First-principles data

Mg1 Ni1 O7 P2 [P-1], temp. 300 K
functional: r2SCAN+U
frequency below which heat is carried in 100 nm grains (50%): 93 cm-1
frequency below which heat is carried in 100 nm grains (90%): 247 cm-1

Cs4 Ga2 Se5 [P-1], temp. 300 K
functional: r2SCAN+rVV10
frequency below which heat is carried in 100 nm grains (50%): 19 cm-1
frequency below which heat is carried in 100 nm grains (90%): 72 cm-1

O11 Te4 Y2 [C2/c], temp. 300 K
functional: r2SCAN
frequency below which heat is carried in 100 nm grains (50%): 52 cm-1
frequency below which heat is carried in 100 nm grains (90%): 196 cm-1

MgSeO4 [Pnma], at 300 K
functional: r2SCAN
frequency below which heat is carried in 100 nm grains (50%): 85 cm-1
frequency below which heat is carried in 100 nm grains (90%): 287 cm-1

Gd4 S12 Si3 [R3c], temp. 300 K
functional: r2SCAN
frequency below which heat is carried in 100 nm grains (50%): 40 cm-1
frequency below which heat is carried in 100 nm grains (90%): 130 cm-1

Ag1 Cr4 Mn1 S8 [F-43m], temp. 600 K
functional: r2SCAN
frequency below which heat is carried in 100 nm grains (50%): 56 cm-1
frequency below which heat is carried in 100 nm grains (90%): 178 cm-1

O'3-NaNiO2, temp. 600 K
functional: r2SCAN+U
frequency below which heat is carried in 100 nm grains (50%): 167 cm-1
frequency below which heat is carried in 100 nm grains (90%): 364 cm-1

škáchaite (CaCo(CO3)2), temp. 300 K
functional: r2SCAN+U
frequency below which heat is carried in 100 nm grains (50%): 96 cm-1
frequency below which heat is carried in 100 nm grains (90%): 217 cm-1